DFT results

Q: What does LDA give for Zr2Se3Te (P-6m2)?
A: The mean atomic volume is 24.5 Å³ per atom.

Q: What does PET-OMat-S (machine-learned potential) give for SrMgZnGa2 (I-4m2)?
A: The mean atomic volume is 22.6 Å³ per atom.

Q: What does r²SCAN+rVV10 give for ScGeSbTe4 (R3m)?
A: The mean atomic volume is 30.1 Å³ per atom.

Q: What does GGA-PBEsol give for Pd3IrGeSi3 (R3)?
A: The mean atomic volume is 14.0 Å³ per atom.

Q: What does r²SCANh+SOC give for LiGeNO (Pmmn)?
A: The mean atomic volume is 8.6 Å³ per atom.

Q: What does BEEF-vdW give for MnFeCo2Ni8 (Fmm2)?
A: The mean atomic volume is 11.3 Å³ per atom.

Task: estimate the PET-MAD-S 1.6 (machine-learned potential) result for YPt3P (P4mm).
Answer: mean atomic volume 17.5 Å³ per atom

Q: What does TPSSh give for La2Al2TeSe3 (Pm)?
A: The mean atomic volume is 25.6 Å³ per atom.